DFT results

Calculations on orthorhombic Al<sub>3</sub>In<sub>2</sub>LiS<sub>8</sub> (space group Imm2) with G0W0 with spin-orbit coupling yield a computed bandgap energy of 2.77 eV.
Calculations on trigonal Sn<sub>4</sub>In<sub>7</sub>Mg<sub>4</sub>Y<sub>3</sub>N<sub>18</sub> (space group P3) with r2SCAN meta-GGA yield a bulk modulus B<sub>0</sub> of 136 GPa.